{"compound": "a 2-atom Sn cluster on bare GaAs(110)", "system": "lowest form found, unreacted with the surface", "method": "rev-vdW-DF2", "remark": "the same calculation in r2SCAN+rVV10 missed its lab check; the program warned about an electronic state", "Eb = (E_slab + n E_atom − E_cluster/slab)/n [eV]": 2.86}
{"compound": "Pt_5 cluster on the clean TiC(100) surface", "system": "lowest form found, unreacted with the surface", "method": "DFT-PBEsol", "remark": "the same calculation in r2SCAN+rVV10 missed its lab check; a larger cell may hold a lower, longer shape; the program warned about an electronic state", "Eb = (E_slab + n E_atom − E_cluster/slab)/n [eV]": 5.87}
{"compound": "Nb_3/1T-SnS₂ (monolayer)", "system": "lowest form found, including any reaction with the surface", "method": "rev-vdW-DF2", "remark": "the same calculation in r2SCAN+rVV10 missed its lab check; it reacts with the surface, and a lower structure may well be missing; the program warned about an electronic state", "Eb = (E_slab + n E_atom − E_cluster/slab)/n [eV]": 8.08}
{"compound": "Sn_n cluster (n = 2) on silylated α-cristobalite SiO₂(101) (OSiMe3 coverage 2.4 nm⁻², OH coverage 2.4 nm⁻²)", "system": "lowest form found, unreacted with the surface", "method": "r²SCAN+rVV10", "remark": "this method missed its lab check; may include a change of the surface itself; an atom lies within the surface", "Eb = (E_slab + n E_atom − E_cluster/slab)/n [eV]": 1.57}